Computed values

TiCu2 [P4/nmm] by OFR2 => V/N 13 Å^3/atom
CrMo [Fd-3m], on the lattice of VMo by SCAN => net magnetization 0.0 μB per atom
LaPtZn [P-6m2] by DFT-r2SCAN => basal-plane resistivity scaling figure of merit (ρ_0λ) 12.74 10⁻¹⁶ Ω m², product of resistivity and electron mean free path along the c direction 14.46 10⁻¹⁶ Ω m²
K3Ag3AsP [R3m] by DFT (LDA) => V/N 25 Å^3/atom